DFT results

compound  space group  system  functional  average outward movement of the atoms coordinating the defect site [Å]  max. displacement of host atoms [Å]
In7GaSe6S2  P3m1  neutral Ga-on-In antisite (site 7 of 7), 48-atom cell  r²SCAN+D3(BJ)  -0.153  0.182
Li2PtF6 (lithium hexafluoroplatinate(IV))  P42/mnm, tetragonal  neutral F vacancy defect (site 1 of 2), 36-atom cell  DFT-r2SCAN  0.165  0.343